| Compound | Symmetry | System | Theory | Remark | Result |
|---|---|---|---|---|---|
| ordered Mg₀.₁₂₅Cd₀.₈₇₅Te | #216 | Fe at the Mg position, in the growth that favours it most | r2SCAN+rVV10 with HSE06 band edges | - | E_form (EF at midgap) 0.48 eV |
| dreyerite (bismuth vanadate) | - | Bi-on-vanadium antisite defect | r2SCAN with HSE06 band edges | further charges may be stable | number of unpaired spins in charge state +3 1; number of unpaired spins in charge state +1 1; number of unpaired spins in charge state 0 0.00; number of unpaired spins in charge state -2 0.00 |
| A-lanthanum oxide | - | C at the La position | HSE06 | C_La can rearrange into a lower defect; the host may rearrange around C_La(+3) | (4+/3+) thermodynamic transition level above the valence band edge 0.37 eV; (4+/3+) thermodynamic transition level below the conduction band edge 4.94 eV |
| Ag₂CO₃ (silver carbonate) | #11 | Cl at the O position, site 2e at 0.97 0.25 0.96 | r2SCAN with HSE06 band edges | further charges may be stable | (+/0) thermodynamic transition level above the valence band edge 1.81 eV; (+/0) thermodynamic transition level below the conduction band edge 0.07 eV |